DFT results

| Formula | Space group | Functional | Result |
|---|---|---|---|
| Rb2CuTaS4 | Fddd | r²SCAN+rVV10 | ρ_calc 4.13 g/cm^3; energy relative to competing phases 6 meV/atom; atomization energy per atom 4.57 eV per atom |
| magnesium hexafluorogermanate | R-3 | r2SCAN | ρ_calc 3.69 g/cm^3; energy relative to competing phases -120 meV/atom; atomization energy per atom 4.50 eV per atom |
| potassium tribromide | Pnnm | r²SCAN+rVV10 | ρ_calc 3.46 g/cm^3; energy relative to competing phases 15 meV/atom; atomization energy per atom 2.36 eV per atom |
| AgCd2NbF6 | R-3 | vdW-DF3-opt2 | ρ_calc 5.74 g/cm^3; energy relative to competing phases 46 meV/atom; electronic density of states at the Fermi level N(EF) 0.09 per eV per atom |